Calculated properties

Compound  System  Functional  Remark  Segregation energy from an interstitial site in bulk TiN (negative if bound) (most stable site) [eV]
interstitial F at the Σ5 (310)[001] symmetric tilt grain boundary in rock-salt TiN  1 solute atom per 0.57 nm²  RPBE  not checked against measurements  -5.04